## CHNH adsorbed on the Si-terminated (112) surface of tetragonal MoSi2
RPBE//rev-vdW-DF2 results
remark: the same calculation in rev-vdW-DF2 missed its lab check
ΔE_f (vs. CH4(g), NH3(g), H2(g)): 2.21 eV